Cd2Sn2Sb3As (C2), start: HSE06 by G0W0 from HSE06 => minimum direct G0W0 band gap (HSE06 starting point) 0.12 eV, smallest vertical gap relative to the band gap Eg, both from HSE06-based G₀W₀ 0.00 eV
Ga5As3Te3 (Pmm2), start: HSE06 by G0W0 from HSE06 => minimum direct G0W0 band gap (HSE06 starting point) 0.66 eV, smallest vertical gap relative to the band gap Eg, both from HSE06-based G₀W₀ 0.00 eV